Simulation summary

| Compound | Symmetry | System | Theory | Remark | Result |
|---|---|---|---|---|---|
| hexagonal CaCu2Si | P6_3/mmc | Pt substitutional on Cu, 1-in-16 replacement | r2SCAN+D3(BJ) | - | density of states within about 0.4 eV of the Fermi energy 0.327 states/eV per atom |
| MgScNO | P4/mmm | neutral N vacancy, 32-atom cell, from the pure elements | SevenNet-0 (machine-learned potential) | - | E_form 4.00 eV |
| RbSrSb | P4/nmm | (100) surface, 14.0 Å film | hybrid DFT (HSE06) | - | avg. NN distance rNN 3.370 Å; distance between the top and bottom atomic planes of the slab 11.43 Å; min. internuclear distance 3.175 Å |
| monoclinic Ni2PtRh5 | Cm | - | DFT-PBEsol | - | density of states within about 0.4 eV of the Fermi energy 1.533 states/eV per atom; spin polarisation of the electronic states near the Fermi level -7.86 %; highest spin moment of any atom 0.679 μ_B |
| monoclinic TeS2 (tellurium disulfide) | C2 | - | DFT (LDA) | - | computed minimum direct energy gap 1.735 eV |
| Be12W | I4/mmm | neutral Be vacancy (10-fold site), 52-atom cell | DFT (r2SCAN) | - | density of states within about 0.4 eV of the Fermi energy 0.142 states/eV per atom |
| Rb2Cd2OSe2 | C2/m | (010) surface, 6.4 Å film | DFT (r2SCAN) | - | γ_surf 0.45 J m⁻² |
| hexagonal AsFe3P2Ti3 | P-62m | - | DFT (r2SCAN) | - | density of states within about 0.4 eV of the Fermi energy 0.651 states/eV per atom; mixing enthalpy with respect to P-62m TiFeP and P-62m TiFeAs 10.10 meV per atom |
| (10-10)-oriented hexagonal AuBi2Mg6 surface | P-62m | 6.6 Å thick layer | DFT (r2SCAN) | - | vacuum work function 3.92 eV |
| monoclinic Se3TeTiZr | Pm | neutral Se vacancy (site 3 of 6), supercell size: 24 atoms, reference: pure elements | HSE06+D3(BJ) | doubtful: it includes the strain energy of another functional's geometry | E_form 4.04 eV |
| cubic CrMn3Pt12 | Im-3m | - | DFT-PBEsol | - | K0 253 GPa |
| TaNi | P4/mmm | neutral Ta-on-Ni antisite, 32-atom cell | HSEsol | - | density of states within about 0.4 eV of the Fermi energy 0.729 states/eV per atom |
| rhombohedral FrI2K | R-3m | - | hybrid DFT (HSE06) | - | computed band gap Eg 4.56 eV |
| orthorhombic Ir3RuSi2 | Pmc2_1 | Fe substitutional on Ir (next to 6 Ir, 2 Ru and 5 Si), 1-in-12 replacement | HSEsol | - | density of states within about 0.4 eV of the Fermi energy 0.319 states/eV per atom; spin polarisation of the electronic states near the Fermi level 2.09 %; total spin magnetic moment of the cell 3.261 μ_B; highest spin moment of any atom 3.350 μ_B |
| monoclinic Au3Pd8 | C2/m | - | MACE-MPA-0 (machine-learned potential) | - | Voigt–Reuss–Hill shear modulus 45.04 GPa; Hill-averaged Young's modulus 122.5 GPa; Poisson's ratio νH in the Hill approximation 0.359; speed of sound (longitudinal, polycrystalline) 3.911 km s⁻¹; speed of sound (shear waves, polycrystal) 1.832 km s⁻¹; Debye temperature ΘD from the average sound velocity 242.5 K |
| trigonal ScZn8Zr3 | P3m1 | Hf substitutional on Zr (next to 12 Zn and 4 Zr), 1-in-9 replacement | DFT (LDA) | doubtful: it includes the strain energy of another functional's geometry | substitutional energy 0.18 eV |
| (110)-oriented tetragonal NbPdTiZn surface | P4mm | 5.9 Å thick layer | DFT-PBEsol | - | γ_surf 2.01 J m⁻² |
| Zr5Ni2 | C2/c | (001) surface, 9.3 Å film | DFT-PBEsol | - | density of states within about 0.2 eV of the Fermi energy 1.154 states/eV per atom |
| (100)-oriented tetragonal Al2As2InSb surface | I-4m2 | 8.5 Å thick layer | DFT (LDA) | - | valence band maximum below the vacuum level 5.02 eV |
| monoclinic Na4SSe3Sr2 | Cm | - | SevenNet-0 (machine-learned potential) | - | Voigt–Reuss–Hill shear modulus 17.10 GPa; Hill-averaged Young's modulus 43.18 GPa; max. Γ phonon freq. (computed cell) 204.8 cm^-1; mixing enthalpy with respect to P-3m1 SrNa2S2 and P-3m1 SrNa2Se2 2.652 meV per atom; Poisson's ratio νH in the Hill approximation 0.263; speed of sound (longitudinal, polycrystalline) 4.052 km s⁻¹ |
| D022 MoNi3 | I4/mmm | neutral Mo vacancy, 36-atom host supercell | r2SCAN+rVV10 | - | density of states within about 0.4 eV of the Fermi energy 0.746 states/eV per atom |
| (101)-oriented tetragonal GaPtZr4 surface | P4/mcc | 6.3 Å thick layer | DFT (r2SCAN) | - | density of states within about 0.2 eV of the Fermi energy 1.159 states/eV per atom |
| tetragonal AgCuIn2Se4 | I-42m | - | DFT-PBEsol | - | ΔEf -0.38 eV atom⁻¹ |
| Sc6SbS4 | P21/m | Bi substituting for Sb, 1 in 4 | DFT (r2SCAN) | - | substitutional energy 0.70 eV |
| (110)-oriented monoclinic Ag5Ga4Zn2 surface | C2/m | 9.0 Å thick layer | BEEF-vdW | - | vacuum work function 4.29 eV |
| monoclinic La2W3O12 (lanthanum(III) tungstate) | C2/c | Sc substitutional on La, 1-in-4 replacement | hybrid DFT (HSE06) | - | substitutional energy 1.57 eV |
| monoclinic Ge2La2Pd | C2/m | - | DFT (r2SCAN) | - | a 11.15 Å; b 4.426 Å; unit cell dimension c 11.36 Å; density ρ 7.096 g/cc; avg. NN distance rNN 2.792 Å; conventional unit-cell parameter β 117.8 deg |
| Ba3GaO5 | I4/mcm | neutral Ba vacancy (8-fold site), 36-atom cell | r2SCAN+rVV10 | - | density of states within about 0.4 eV of the Fermi energy 1.126 states/eV per atom |
| monoclinic Se4Ta7Y | C2/m | dopants close together | HSE06+D3(BJ) | doubtful: it includes the strain energy of another functional's geometry | energy of the pair relative to the two isolated defects -0.208 eV |
| rhombohedral AlGaO2Zr12 | R-3 | - | DFT-PBEsol | - | density of states within about 0.4 eV of the Fermi energy 0.917 states/eV per atom; mixing enthalpy with respect to R-3 Zr6AlO and R-3 Zr6GaO 0.221 meV per atom |
| hexagonal Mg3PtSi2Y3 | P-62m | - | PET-OMat-S (machine-learned potential) | without LO-TO splitting | ω_max(Γ) 308 cm^-1 |
| CNbTi2 | - | (100)-oriented slab, ≈10-Å-thick layer with the outermost Ti substituted by Cr, indices in the ordered crystal's lattice basis | HSE12s | doubtful | vacuum work function 4.31 eV |